{"formula": "hydroxylated (101) face of α-cristobalite SiO₂ with 4.9 OH nm⁻² present as single silanols", "case": "band of the torsion of OH bonded to Si (mixed with the bend of OH bonded to Hf; the lower in wavenumber of 2 such; one mode per cell) at the reacting site after the step Hf-O-H* + InMe3 → Hf-O-InMe2* + CH4 (earlier: HfCl4 binds at O-H and loses Cl as HCl, then H2O replaces the grafted group's Cl with OH, releasing HCl (three times)), A_cell = 1.6 nm²", "xc": "r²SCAN+rVV10", "remark": "such values missed their lab check in r2SCAN+rVV10; the product may have lower forms", "harmonic frequency [cm⁻¹]": 788}
{"formula": "the aqueous cleavage of the Si-Si bond of Si(SiH3)(OH)2-SiH3 (a cluster model of silicon) by water", "case": "6 further explicit waters, in pure water, associative path", "xc": "PBE0-D3(BJ)/SMD//B3LYP-D4", "remark": "this method missed its lab check; in ωB97M-V/SMD it lies below a neighboring minimum, so is no barrier from that side", "activation free energy ΔG‡ from the isolated reactants to TS1 at 25 °C (H transfer with formation of the Si-O bond) [kJ/mol]": 62.9}
{"formula": "initially bare ZrN(100), after adsorbing 19.1 S per nm²", "case": "0.84 nm² cell", "xc": "r²SCAN+rVV10", "remark": "a rebuilt layer, which a real surface needn't reach; the slab may be too thin", "number of back bonds broken in the simulation cell": 45}
{"formula": "Hf(HF)(NH)F₃* formation from Hf(NH₂)F₄* on Hf/N-terminated HfN(100)", "xc": "harmonic transition-state theory on optB88-vdW//rev-vdW-DF2", "remark": "the same calculation in rev-vdW-DF2 missed its lab check on barriers", "log₁₀ of the forward rate constant k_f (s⁻¹) at 200 °C": -12.6, "log₁₀ of the forward rate constant k_f (s⁻¹) at 300 °C": -8.0, "log₁₀ of the forward rate constant k_f (s⁻¹) at 400 °C": -4.8, "log10(k_−1/s⁻¹), reverse step, T = 300 °C": 11.4}
{"formula": "gaseous NbF3Cl2", "case": "name: dichlorotrifluoroniobium", "xc": "binary-encounter-Bethe (BEB) theory on G0W0 levels//ωB97X-D3(BJ)", "remark": "not checked against measurements", "electron collisional ionisation rate coefficient in a Maxwellian plasma with kT_e = 2 eV [m³/s]": 9.8e-17, "electron collisional ionisation rate coefficient in a Maxwellian plasma with kT_e = 3 eV [m³/s]": 1.3e-15, "electron collisional ionisation rate coefficient in a Maxwellian plasma with kT_e = 5 eV [m³/s]": 1.1e-14, "electron collisional ionisation rate coefficient in a Maxwellian plasma with kT_e = 10 eV [m³/s]": 7.4e-14}
{"formula": "bare rutile TiO2(110)", "case": "ordered monolayer of the thiol C6H5F9S (R-SH → RS* + H*, R = 1H,1H,2H,2H-perfluorohexyl, H* on a surface anion)", "xc": "rev-vdW-DF2", "remark": "not checked against measurements; sensitive to the slab's thickness; a small difference, which magnifies errors; at one density or more, protons moved, so the layer isn't quite the equation's product", "incremental reaction energy per added molecule (2.61 → 3.49 nm⁻², negative if exothermic) [eV]": -1.4}
{"formula": "clean Ru(0001)", "case": "band of the skeletal bend at N bonded to two C and Ta (mixed with the Ta-N stretch of N bonded to two C and Ta; rock of CH3 bonded to N; one mode per cell) at the reacting site after the step Ta(NMe2)5 → Ta(NMe2)4* + NMe2*, A_cell = 1.0 nm²", "xc": "r²SCAN+rVV10", "remark": "such values missed their lab check in r2SCAN+rVV10; the product may have lower forms", "harmonic frequency [cm⁻¹]": 528, "harmonic frequency ω of the deuterated analog (D for H) [cm⁻¹]": 450}
{"formula": "tin at a Σ5 (001) twist grain boundary in face-centered cubic iridium", "case": "substitutional at Ir site, 1.35 solute atoms/nm²", "xc": "PBEsol + Landauer transport", "remark": "the same calculation in r2SCAN missed its lab check on pure metals' clean boundaries; may not be converged", "change in specific resistance relative to the clean grain boundary [fΩ m²]": 0.126, "specific resistance (resistance × area) [fΩ m²]": 0.726, "mean electron reflectance [%]": 59.7, "Landauer G/A [×10¹⁵ S/m²]": 0.8223}
{"formula": "indium gallium zinc oxide", "sg": "No. 160", "case": "Be(Zn) center, ordered approximant, 1×10²⁶ neutral defects/m³", "xc": "r²SCAN + T-matrix and Boltzmann transport", "remark": "this method missed its lab check; the real, disordered material conducts heat much less well", "mean defect scattering rate of 0.5 THz phonons [ns⁻¹]": 0.022, "mean defect scattering rate of 1 THz phonons [ns⁻¹]": 0.30, "mean defect scattering rate of 1.5 THz phonons [ns⁻¹]": 1.9, "mean defect scattering rate of 2 THz phonons [ns⁻¹]": 2.9}
{"formula": "hafnium oxide", "sg": "No. 29", "case": "Zr(Hf)-Oᵢ associate, charge -1, spin 1/2, about C1 symmetry, nucleus: O with 3 Hf at 2.05 to 2.15 Å, 2.48 Å from the atom with the most spin", "xc": "HSE06", "remark": "this charge is never the stable one; the electron may be partly the host's own", "Fermi contact hyperfine coupling a_iso of ¹⁷O [MHz]": -6.16, "A_dip(¹⁷O) (A∥ = A_iso + 2A_dip) [MHz]": -5.23, "¹⁷O quadrupolar coupling constant C_Q [MHz]": 2.02, "η_Q": 0.28, "Voronoi spin population of the atom [electrons]": 0.028, "N_s↑ − N_s↓ in the atom's PAW sphere [electrons]": 0.001}
{"formula": "ordered Ga₀.₅Al₀.₅Sb", "sg": "No. 115", "case": "Cd(Ga) center, alloy with ordered site occupancies, growth conditions best suited to forming the defect, μ_Cd − μ_Cd(elemental) = 0 eV, μ_Ga − μ_Ga(elemental) = -0.25 eV", "xc": "r²SCAN+rVV10 with HSE06 band edges + a hydrogenic model with r²SCAN's band mass", "remark": "not checked against measurements", "E_form at the VBM (q = 0) [eV]": 0.81}
{"formula": "polar Pca2₁ phase of ZrO₂ with 6.25 cat.% La and compensating vacancies on 1.56% of O sites", "case": "(111) film under 0% biaxial strain, one quasirandom Zr₃₀La₂O₆₃ supercell, lowest of the unconstrained polarization-reversal paths found, 32 f.u. reversed", "xc": "LDA", "remark": "not checked against measurements", "polarization switching barrier [meV per formula unit]": 23.7}
{"formula": "OH-functionalized Si(100)-(2×1) with one OH/H pair on each dimer, identically oriented throughout the row", "case": "reaction O-H* + Si2Cl6 → O-Si(SiCl3)Cl2* + HCl (first ligand exchange; SiCl3 = trichlorosilyl), lateral cell size 1.18 nm²", "xc": "r²SCAN+rVV10", "remark": "not checked against measurements", "binding energy of the reactant to the surface (negative if bound) [eV]": -0.65, "reaction energy after byproduct desorption, relative to the separated reactants [eV]": -0.64, "net energy change for adsorption plus surface reaction, starting from separated reactants and excluding product desorption [eV]": -0.79, "energy required to desorb the gaseous product [eV]": 0.15}
{"formula": "α-alumina", "case": "Coᵢ center, charge +2, spin 3/2, about Ci symmetry, nucleus: O with 4 Al at 1.90 to 2.08 Å and 1 Co at 1.99 Å, 1.99 Å from the atom with the most spin, mean of 4 alike", "xc": "HSE06", "Fermi contact hyperfine coupling a_iso of ¹⁷O [MHz]": -14.6, "A_dip(¹⁷O) (A∥ = A_iso + 2A_dip) [MHz]": -3.96, "¹⁷O quadrupolar coupling constant C_Q [MHz]": 1.93, "η_Q": 0.38, "Voronoi spin population of the atom [electrons]": 0.063, "N_s↑ − N_s↓ in the atom's PAW sphere [electrons]": 0.005}
{"formula": "fluorinated MgO(111), with 13.1 F per nm²", "case": "reaction Mg* + 2 F* → Mg vacancy + MgF2(g) at a top Mg atom (originally bonded to 3 O and 3 F), 1.22 nm² cell", "xc": "ωB97M-V//r²SCAN+rVV10", "remark": "not checked against measurements", "etch product desorption energy [eV]": 6.96}
{"formula": "gas-phase dissociation PH(NEtMe)2 → PH(NEtMe) + NEtMe", "xc": "B2GP-PLYP-D3(BJ)//ωB97X-D3(BJ)", "remark": "not checked against measurements", "bond cleavage energy at 0 K [eV]": 2.79}